First-principles data

BiNi2InO6 (R3); r²SCAN+U and HSE06; strongest infrared line wavenumber 428 cm-1; integrated IR intensity (strongest peak) 1621 km/mol; IR intensity summed over all modes 5710 km/mol; frequency of the highest polar LO mode 617 cm-1
Ca2Pd2Al (No. 15); DFT-r2SCAN; wavenumber shift per unit pressure of the highest-lying mode 6.0 cm-1/GPa; mode Grüneisen parameter γ of the highest optical phonon 1.21; minimum Grüneisen coefficient of vibrational modes with wavenumbers of at least 50 cm-1 0.6; K 66 GPa
Sr4RhZn3 (No. 25); DFT-r2SCAN; ħω_p,a 4.2 eV; ω_p (E ∥ b) 3.0 eV; c-axis plasma frequency 1.9 eV
Ba3Ca2Si2N6 (No. 15), temperature: 300 K; DFT-r2SCAN; median mean free path of heat-carrying phonons 29 nm; median phonon group velocity (heat-carrying modes) 2.4 km/s; median τ of heat-carrying phonons 11 ps
Sr2Ca2Sb2S (No. 139); r²SCAN and r²SCAN+rVV10; frequency of the highest polar LO mode 432 cm-1
γ-FeO(OH) (No. 36); r²SCAN+U+rVV10; Fe root mean square displacement (1D RMSD) at 0 K 0.040 Å; O root mean square displacement (1D RMSD) at 0 K 0.055 Å; H root mean square displacement (1D RMSD) at 0 K 0.123 Å
Sr6YGa(BO3)6 (R-3), at 600 K; DFT-r2SCAN; lattice thermal conductivity κ_L in the a direction 1.3 W/(m K); κ_lat (b axis) 1.3 W/(m K); c-axis lattice thermal conductivity 1.5 W/(m K)
CuCr(PO4)2 (No. 11); DFT-HSE06; high-frequency dielectric constant ε_∞ 9.26; index of refraction 3.04; double refraction 1.026; optical reflectivity at photon energies below E_g 0.255; electronic dipole polarizability 22.3 Å³ per formula unit
stannite-type Ag2ZnSnS4, temperature: 300 K; DFT-r2SCAN; median mean free path of heat-carrying phonons 7.6 nm; median phonon group velocity (heat-carrying modes) 1.8 km/s; median τ of heat-carrying phonons 4.0 ps
N-Nb2O5 (No. 12), n-type carriers; r²SCAN + spin-orbit coupling; 600 K Seebeck coefficient when doped to 1e+18 carriers per cubic centimeter -546 μV/K; 600 K Seebeck coefficient when doped to 1e+19 carriers per cubic centimeter -349 μV/K; 600 K Seebeck coefficient when doped to 1e+20 carriers per cubic centimeter -161 μV/K; 600 K Seebeck coefficient when doped to 1e+21 carriers per cubic centimeter -29 μV/K
CdP2 (No. 98), n-type carriers; HSE06 + spin-orbit coupling; 900 K Seebeck coefficient when doped to 1e+18 carriers per cubic centimeter -550 μV/K; 900 K Seebeck coefficient when doped to 1e+19 carriers per cubic centimeter -354 μV/K; 900 K Seebeck coefficient when doped to 1e+20 carriers per cubic centimeter -173 μV/K
CuGa2AsS2 (No. 119), hole carriers; HSE06 + spin-orbit coupling; 600 K Seebeck coefficient when doped to 1e+18 carriers per cubic centimeter 631 μV/K; 600 K Seebeck coefficient when doped to 1e+19 carriers per cubic centimeter 434 μV/K; 600 K Seebeck coefficient when doped to 1e+20 carriers per cubic centimeter 249 μV/K; 600 K Seebeck coefficient when doped to 1e+21 carriers per cubic centimeter 100 μV/K
Mn6O7F5 (Cm); r²SCAN+U and HSE06 (remark: signs depend on the cell's orientation); piezoelectric charge coefficient d11 -0.8 pC/N; piezoelectric charge coefficient d12 0.3 pC/N; piezoelectric charge coefficient d13 -0.7 pC/N; piezoelectric charge coefficient d15 1.7 pC/N; piezoelectric charge coefficient d24 -0.1 pC/N; piezoelectric charge coefficient d26 0.3 pC/N
Zr2Pd2InSb (No. 122), temperature: 600 K; DFT-r2SCAN; lattice thermal conductivity κ_L in the a direction 5.8 W/(m K); κ_lat (b axis) 5.8 W/(m K); c-axis lattice thermal conductivity 5.5 W/(m K)
La2CoMnO6 (No. 14); r²SCAN+U; root mean square displacement (RMSD) of Mn along the crystallographic a axis at 298 K 0.054 Å; b-axis RMS displacement of Mn at 298 K 0.056 Å; √⟨u_c²⟩ of Mn at 298 K 0.054 Å; root mean square displacement (RMSD) of O along the crystallographic a axis at 298 K 0.081 Å; b-axis RMS displacement of O at 298 K 0.087 Å; √⟨u_c²⟩ of O at 298 K 0.082 Å
SrCu2O4 (I41/a), at 600 K; DFT-r2SCAN; κ_L 6.9 W/(m K); monoisotopic lattice thermal conductivity 6.9 W/(m K); lattice thermal conductivity of a polycrystal with 100 nm grains 4.9 W/(m K); thermal diffusivity α (lattice only) 2.1 mm²/s; C_V per unit volume 3.21 MJ/(m³ K); C_v-weighted anharmonic phonon linewidth as % of frequency 2.7
GaPSeS3 (No. 1); DFT-r2SCAN; strongest infrared line wavenumber 537 cm-1; integrated IR intensity (strongest peak) 449 km/mol; IR intensity summed over all modes 2108 km/mol; frequency of the highest polar LO mode 566 cm-1
SrCa2S3 (No. 71); DFT-r2SCAN; static ε_r 11.2
In2Se2S (C2/m), holes; HSE06 + spin-orbit coupling; (PF/τ)_max (300 K) 28 ×10¹⁰ W/(m K² s); (PF/τ)_max (600 K) 40 ×10¹⁰ W/(m K² s); (PF/τ)_max (900 K) 49 ×10¹⁰ W/(m K² s)
BaMg2BiSb (No. 156); r²SCAN+rVV10 (remark: without LO-TO splitting); highest phonon wavenumber at q = 0 (without LO–TO splitting) 241 cm-1
PrAuSn (No. 186), hole carriers; r²SCAN + spin-orbit coupling (remark: The undoped crystal's own electrons and holes change the coefficient by 10 μV/K or more up to 10²⁰ per cm³ at 300 K, up to 10²⁰ at 600 K and up to 10²⁰ at 900 K, and the second set's often at heavier doping and lower temperature too. Those values, of which some even have their sign reversed, hang on the overlap, and on giving electrons and holes the same relaxation time. r2SCAN can close a real gap. In the DFT code and without spin-orbit coupling, HSE06 gives these bands no gap); 600 K Seebeck coefficient when doped to 1e+18 carriers per cubic centimeter -19 μV/K; 600 K Seebeck coefficient when doped to 1e+19 carriers per cubic centimeter -19 μV/K; 600 K Seebeck coefficient when doped to 1e+20 carriers per cubic centimeter -10 μV/K; 600 K Seebeck coefficient when doped to 1e+21 carriers per cubic centimeter 27 μV/K
Sr5SeS4 (C2/m); r²SCAN+rVV10; vibrational Helmholtz free energy at 50 K 28 meV per atom; vibrational Helmholtz free energy at 100 K 24 meV per atom; vibrational Helmholtz free energy at 200 K 4 meV per atom; vibrational Helmholtz free energy at 298 K -26 meV per atom; vibrational Helmholtz free energy at 600 K -165 meV per atom; vibrational Helmholtz free energy at 1000 K -408 meV per atom
Ta2V2C3 (C2/m); DFT-r2SCAN; root mean square displacement (RMSD) of Ta along the crystallographic a axis at 298 K 0.049 Å; b-axis RMS displacement of Ta at 298 K 0.046 Å; √⟨u_c²⟩ of Ta at 298 K 0.053 Å; root mean square displacement (RMSD) of V along the crystallographic a axis at 298 K 0.056 Å; b-axis RMS displacement of V at 298 K 0.053 Å; √⟨u_c²⟩ of V at 298 K 0.052 Å
CaPtIn2 (No. 63); DFT-r2SCAN; Ca root mean square displacement (1D RMSD) at 298 K 0.106 Å; Pt root mean square displacement (1D RMSD) at 298 K 0.088 Å; In root mean square displacement (1D RMSD) at 298 K 0.092 Å